At the HSE06 on r2SCAN geometries level, a Ga atom (neighbours O at 1.90, 1.91, 1.93 and 1.94 Å; H at 1.71 Å; nearest metal Ga at 2.84 Å; 1.71 Å from the defect) at an O vacancy with one H 2.9 Å away (charge -1; as H on metal; the missing O was bonded to 4 Ga; the metals nearest to the vacant site are Ga at 1.4 Å, Ga at 1.5 Å, Ga at 2.4 Å, Ga at 3.5 Å and Ga at 3.8 Å) in amorphous In-Ga oxide (In:Ga = 1:5) (remark: such values missed their lab check; a learned potential made the glass; metals trap two of the electrons, and in HSE06 such forms are almost never as stable as charge +1; the sign means little, as η is near 1) shows a ⁷¹Ga C_Q of -17.6 MHz and a quadrupolar asymmetry parameter ηQ of 0.87. At the DFT (r2SCAN) level, a Ga atom (bonded to 4 O; 3.16 Å from the defect) at an O vacancy (charge 0; the missing O was bonded to 3 Ga; nearest metals Ga at 1.5 Å, Ga at 1.5 Å, Ga at 2.0 Å, Ga at 3.2 Å and Zn at 3.3 Å) in non-crystalline Ga-Zn oxide of metal composition Ga:Zn = 5:1 (remark: such values missed their lab check; a learned potential made the glass) shows a ⁷¹Ga C_Q of 16.7 MHz and a quadrupolar asymmetry parameter ηQ of 0.85. According to HSE06 on r2SCAN geometries, a Ga atom (bonded to 5 O at 1.85 to 2.02 Å) in amorphous Ga-Zn oxide (Ga:Zn = 2:1) (defect-free, quenched sample 4) (remark: such values missed their lab check; a learned potential made the glass) has a ⁷¹Ga C_Q of 8.5 MHz.